DFT results

r2SCAN predicts that polar orthorhombic (Pca21) HfO2 with Y on 6.25% of the cation sites, Si on 3.12% of the cation sites and compensating vacancies on 1.56% of the O sites (stress-free, one quasi-random Hf29Y2SiO63 cell, uniform polarization reversal with the polar and spacer layers swapping roles) (remark: not checked against measurements; includes an atom's hop to another site; another path to the same state is lower) has a ΔEsw (switching barrier) of 70.4 meV per formula unit.
PBEsol on HSE06 geometries gives a Si-on-Hf antisite in HfSiO4 in I4_1/amd (charge +2, spin 1, about C1 symmetry, nucleus: Si with 4 O at 1.57 to 1.67 Å, 3.29 Å from the atom with the most spin) (remark: a lower, rearranged state exists) a Voronoi atomic spin population ρ of -0.012 electrons.
transition-state theory on ωB97M-V//r2SCAN+rVV10 gives the reaction O-H* + Mo(cht)(CO)3 → O-Mo(CO)3(cht·H)* (Mo(cht)(CO)3 = tricarbonyl(cycloheptatriene)molybdenum) at a full inhibitor layer of butylphosphonic acid (bound by BuPO3H2 + OH* → PC4H10O3* + H2O; 3.4 per nm²) on amorphous SiO2 with 4.1 OH per nm² (1.45 nm² cell, gas at 10 Pa) (remark: not checked against measurements; an unconfirmed saddle; one patch of a glass that a learned potential made; the product can fall back, so it assumes a further step that takes 1 s; the slab has a lower form; with estimated vibrations) a lg(r_net / s⁻¹) per site, competing pathways excluded, T = 150 °C of -28.2, a lg(r_net / s⁻¹) per site, competing pathways excluded, T = 250 °C of -24.2 and a lg(r_net / s⁻¹) per site, competing pathways excluded, T = 350 °C of -22.6.
scalar-relativistic CCSD(T) gives an isolated pair of neutral Al and Ni atoms (lowest electronic state found, relative to the separate atoms) (remark: not checked against measurements) an E_int at R = 0.2 Å of 6965.2 eV, an E_int at R = 0.25 Å of 4443.3 eV, an E_int at R = 0.3 Å of 2902.0 eV, an E_int at R = 0.35 Å of 1956.9 eV, an E_int at R = 0.4 Å of 1366.6 eV and an E_int at R = 0.45 Å of 980.3 eV.
B2GP-PLYP-D3(BJ)//ωB97X-D3(BJ) gives the gas-phase dissociative electron attachment e⁻ + Mo(tBu)Cl5 → Mo(tBu)Cl4 + Cl⁻ (remark: not checked against measurements; the neutral has a lower form) a thermodynamic energy threshold E_thr at 0 K of -1.86 eV.
PBEsol on r2SCAN geometries gives an extra Cu atom in amorphous In2O3 (charge +2, mean over cells) (remark: not checked against measurements; a learned potential made the glass) a migration barrier over 10 Å from the lowest-energy site of 2.06 eV.
optB88-vdW//rev-vdW-DF2 gives the Si-terminated MoSi2(10-11) slab (hexagonal bulk structure) with SiHI3 adsorbed (remark: the same calculation in rev-vdW-DF2 missed its lab check on binding energies) a harmonic ΔG_ads at 200 °C, 10 Pa of 0.52 eV, a harmonic ΔG_ads at 300 °C, 10 Pa of 0.79 eV and a harmonic ΔG_ads at 400 °C, 10 Pa of 1.05 eV.
rev-vdW-DF2 predicts that the loss of one CH3CH(CH2)CH3 ligand from Al(CH3CH(CH2)CH3)3Br* to form Al(CH3CH(CH2)CH3)2Br* + CH3CH(CH2)CH3* on the Al-terminated Al3Ti(110) facet (remark: this method missed its lab check; only an estimate, as no saddle converged) has an activation energy from the adsorbed reactant of 0.45 eV.
transition-state theory on r2SCAN+rVV10 gives one N2 molecule in amorphous sp²-bonded BN (at one cell's bottleneck, in a ring of 5 B and 5 N atoms, centred 1.93 Å from the nearest atom of the undisturbed glass, closest contact N to B 1.95 Å) (remark: not checked against measurements; the glass is a bond-switching model; for the intact gas, which may also react with the glass; uncertain by an order of magnitude or more; a real film may be far more permeable) a log10 of that cell's dilute-gas permeability in mol/(m s Pa) at 25 °C of -110.6, a log10 of that cell's dilute-gas permeability in mol/(m s Pa) at 200 °C of -75.7 and a log10 of that cell's dilute-gas permeability in mol/(m s Pa) at 400 °C of -58.1.
r2SCAN+rVV10 gives the reaction Ru(EtCp)2 → Ru(EtCp)* + EtCp* (Ru(EtCp)2 = bis(ethylcyclopentadienyl)ruthenium) on Cu2O(100) with 5.6 bridging OH per nm² (a model of copper's native oxide) (1.43 nm² cell) a d_Ru-O (new bond, product state) of 2.27 angstrom and a d_C-Cu (new bond, product state) of 1.99 angstrom.
B2GP-PLYP-D3(BJ)//ωB97X-D3(BJ) gives the gas-phase ion-pair dissociation e⁻ + RhHCl2 → RhHCl⁺ (rearranged) + Cl⁻ + e⁻ (remark: not checked against measurements; a ground state's spin is unsure) a thermodynamic energy threshold E_thr at 0 K of 7.31 eV.
harmonic transition-state theory on rev-vdW-DF2 predicts that CNH* dissociation to CN* + H* at the (0001) surface of ruthenium (remark: this method missed its lab check on barriers) has a lg(k_fwd/s⁻¹) at 200 °C of 5.8, a lg(k_fwd/s⁻¹) at 300 °C of 7.2, a lg(k_fwd/s⁻¹) at 400 °C of 8.2 and a log10(k_rev/s⁻¹) at 300 °C, per site at unit coverages of 4.2.
RPBE//PBE0-D3(BJ) gives the gas-phase reaction Rh2Cl6 → 2 RhCl3 (remark: not checked against measurements; a ground state's spin is unsure) a Δ_dissH(298 K) of 84.8 kJ/mol.
PBE0-D3(BJ)//ωB97X-D3(BJ) predicts that gaseous SiMe3(NCO) (name: (isocyanato)trimethylsilane) (remark: not checked against measurements; the ion is at best metastable) has an anion vertical electron detachment energy (VEDE) of 1.22 eV.
HSE06 on r2SCAN geometries predicts that the O atom (of those within 4 Å) whose 1s level changes most at an O vacancy (charge 0) in low-density amorphous InGaZnO4 (4.75 g/cm³) (remark: such values missed their lab check; a learned potential made the glass; some sites aren't minima in HSE06; some sites include a lasting rearrangement of the glass) has a size of the quadrupole coupling C_Q of ¹⁷O (mean over the 6 sites where it's bonded to 1 In, 1 Ga and 1 Zn) of 5.41 MHz.
r2SCAN gives a free-standing 0.79 nm diameter [111] nanowire of TiN in Fm-3m (38 atoms per repeat, as Ti19N19, 300 K, current along the wire) (remark: not checked against measurements; magnetic here, unlike the bulk, perhaps spuriously; very sensitive to the Fermi level; the k-mesh may miscount a channel) a ballistic Landauer conductance at μ − EF = -0.2 eV of 2.12 G₀, a ballistic Landauer conductance at μ − EF = -0.1 eV of 1.83 G₀, a ballistic Landauer conductance at μ − EF = +0.1 eV of 0.773 G₀ and a ballistic Landauer conductance at μ − EF = +0.2 eV of 1.69 G₀.
LC-ωPBE-D3(BJ)/SMD//B3LYP-D4 predicts that the aqueous cleavage of the Si-O bond of Si(OH)3-OSO2OH (a cluster model of SiO2 in sulfuric acid) by acid hydrolysis with H3O⁺ (3 further explicit waters, etchant at 1 mol/L, associative path) (remark: this method missed its lab check; probably too high, as the hydronium must stay beside the bond) has a largest free energy barrier at 25 °C measured from the reactants or any preceding minimum of 33.2 kJ/mol and a base-10 logarithm of the per-bond Eyring rate in s⁻¹ at 25 °C and an etchant concentration of 1 mol L⁻¹ of 7.0.
RPBE-D3(0) on r2SCAN+rVV10 geometries predicts that one chlorine atom on suspended graphene containing a single carbon vacancy (remark: r2SCAN+rVV10 missed the one such barrier measured; the atom probably desorbs more easily than it passes; partly strain, at r2SCAN+rVV10's lattice constant) has a permeation barrier across the sheet relative to the landing site of 4.61 eV.
transition-state theory on r2SCAN+rVV10 predicts that the reaction SiH3(nBu) → SiH2(nBu)* + H* (SiH3(nBu) = butylsilane) on amorphous Al2O3 surface with an OH density of 7.2 nm⁻² (1.11 nm² cell, gas at 10 Pa) (remark: this method missed its lab check on sticking probabilities; includes a surface proton's move; one patch of a glass that a learned potential made; the slab has a lower form; with estimated vibrations) has a log10 of the prefactor of the reaction from the adsorbed state in s⁻¹ at 250 °C of 11.0 and a log10(k/s⁻¹) from the adsorbed state at 250 °C of 1.8.
PBEsol on HSE06 geometries predicts that a substitutional Mg impurity at the In site in bixbyite In2O3 in Ia-3 (charge 0, spin 1/2, on the In site with 6 O at a mean 2.19 Å, about C2 symmetry, nucleus: Mg with 6 O at 2.09 to 2.17 Å, part of the defect, 2.09 Å from the atom with the most spin) (remark: a lower, rearranged state exists; the isotropic part lacks core polarization) has an isotropic part of the ²⁵Mg hyperfine tensor of 3.10 MHz and a magnesium-25 anisotropic HFCC b defined by A∥ = a_iso + 2b of 0.18 MHz.
HSE06 predicts that interstitial N in Si (with the pure elements as reservoirs) (remark: a lower state may be missing; not checked against measurements) has an E_form (EF at midgap) of 1.57 eV, a stable charge state q at midgap EF of 0.00 e, an E_form at the VBM (q = +1) of 1.07 eV, an E_form at the VBM (q = 0) of 1.57 eV and an E_form at the VBM (q = -1) of 2.42 eV.
HSE06 on r2SCAN geometries gives an O atom (neighbours Ga at 1.91 Å (which has 4 O), Ga at 1.92 Å (4 O), In at 2.12 Å (5 O); 1.93 Å from the defect) at an O vacancy (charge +1; the missing O was bonded to 1 In and 2 Ga; nearest metals Ga at 1.6 Å, Ga at 1.7 Å, In at 2.6 Å, Ga at 3.3 Å and In at 3.7 Å) in amorphous In-Ga mixed oxide with a molar In-to-Ga ratio of 1:5 (remark: a learned potential made the glass; this form is never the stable one in HSE06) a local s spin magnetization inside the PAW sphere of 0.009 electrons and a np↑ − np↓ within the atomic PAW sphere of 0.042 electrons.
ωB97M-V/SMD//B3LYP-D4 with no outer waters gives [Al(C5H7O2)2(H2O)2]⁺ in aqueous solution (octahedral, singlet, ligand bound by 4 carbonyl O; ligand, in any protonation state: acetylacetonate) a lowest Wiberg bond order from Al to the ligand's carbonyl O of 0.42, a highest Wiberg bond order from Al to the ligand's carbonyl O of 0.43 and a Wiberg bond index between aluminum and the aqua ligand of 0.33.
r2SCAN predicts that O-doped wurtzite AlN with O on 6.25% of anion sites and charge-compensating vacancies on 2.08% of cation sites ((0001) film at -3% biaxial strain, Al47N45O3 cell) (remark: the same calculation in r2SCAN+rVV10 missed its lab check) has a kt2 (electromechanical coupling) of 2.6 %.